Calculated properties

Q: What does r2SCAN give for an O atom (bonded to 3 In and 1 Zn; 2.83 Å from the defect) at interstitial H (charge -1; as a hydroxyl; nearest metals In at 2.5 Å, In at 2.5 Å, Zn at 2.5 Å, In at 2.8 Å and In at 3.0 Å) in amorphous 4:1:1 indium-gallium-zinc oxide (remark: such values missed their lab check; a learned potential made the glass; metals trap two of the electrons, and in HSE06 such forms are almost never as stable as charge +1; includes a lasting rearrangement of the glass)?
A: The ¹⁷O quadrupole coupling C_Q (eQV_zz/h) is 3.50 MHz and the EFG asymmetry parameter η is 0.42.

Q: What does PBEsol give for the band of the rock of CH3 bonded to Si (the higher in wavenumber of 2 such; 3 modes per cell) at the reacting site after the step SiMe3(NMe2) → SiMe3* + NMe2* on bare monoclinic ZrO2(-111) (1.3 nm² cell) (remark: such values missed their lab check in r2SCAN+rVV10; the product may have lower forms)?
A: The intensity-weighted harmonic frequency ΣI_iω_i/ΣI_i is 819 cm^-1.

Task: estimate the HSE06 on r2SCAN geometries result for an O atom (bonded to 2 Ga and 1 Zn; 3.85 Å from the defect) at an O vacancy (charge +2; the missing O was bonded to 2 Ga and 1 Zn; nearest metals Zn at 2.6 Å, Zn at 3.0 Å, Ga at 3.1 Å, Ga at 3.2 Å and Ga at 3.6 Å) in amorphous ternary oxide containing gallium and zinc in a mole ratio of 2 to 1 (remark: such values missed their lab check; a learned potential made the glass).
Answer: ¹⁷O quadrupole coupling C_Q (eQV_zz/h) 5.72 MHz

Task: estimate the PBEsol + dilute-defect thermodynamics result for an additional atom of zirconium in hexagonal Zr4Al3 in No. 191 (having replaced one Al by kick-out, that Al pushed off its site) (remark: not checked against measurements).
Answer: low-temperature effective formation energy at exact stoichiometry 4.70 eV